crystal	symmetry	method	phonon-limited basal-plane resistivity at 300 K [μΩ·cm]	phonon-limited resistivity along the c axis at 300 K [μΩ·cm]	electron-phonon coupling strength λ	electronic mean free path ℓ at 300 K [nm]
BaGe2Pd	R-3m	DFT-r2SCAN	32.44	60.53	0.473	6.426
Al8Sr3Y	P3m1	DFT-r2SCAN	30.81	30.63	0.442	6.050
GaMgPt6	P4/mmm	DFT-r2SCAN	22.43	24.16	0.546	4.724
Al7AuLa2	P4mm	DFT-r2SCAN	34.42	62.38	0.236	10.48